According to LDA, a two-dimensional crystal of ordered W₀.₅Mo₀.₅Te₂ has an ionization potential (IP) of 5.07 eV. At the r2SCAN level, a two-dimensional crystal of ScSbSTe₂ (remark: doubtful) shows an ionization potential (IP) of 4.58 eV. According to PBE+D3(BJ), a sheet of Hf2Sn2Se3S5 [Cm] (1 layer) (remark: doubtful) has an ionization potential (IP) of 6.29 eV. At the rev-vdW-DF2 level, a two-dimensional crystal of WSeTe [P3̄m1, no. 164] (2 ML) shows an ionization potential (IP) of 5.43 eV.